DFT results

compound & symmetry & theory & remark & average first-shell bond length around the As site [angstrom] \\
\hline
As$_{4}$Al$_{2}$NSb$_{5}$ & Pm & r²SCAN & - & 2.427 \\
C$_{6}$Cl$_{2}$As$_{2}$S$_{4}$ & P2$_{1}$/c & r2SCAN+D3(BJ) & - & 1.907 \\
GaInB$_{2}$As$_{4}$ & P1 & r²SCAN & doubtful: the result may have an error that comes from the set-up or the analysis & 2.272 \\
C$_{4}$HAs$_{5}$ & P2$_{1}$/c & r2SCAN+D3(BJ) & - & 2.109 \\
C$_{8}$H$_{4}$As$_{2}$ & P2$_{1}$/c & HSE06+D3 & - & 1.663 \\
C$_{18}$H$_{10}$Cl$_{2}$As$_{2}$O$_{4}$ & P2$_{1}$/c & r2SCAN+D3(BJ) & - & 1.897 \\
As$_{2}$Se$_{3}$S & Cm & HSE06+D3 & doubtful: the result may have an error that comes from the set-up or the analysis & 2.532 \\
C$_{6}$H$_{14}$Cl$_{4}$CoAs$_{2}$ & P2$_{1}$/c & r2SCAN+D3(BJ) & - & 1.480 \\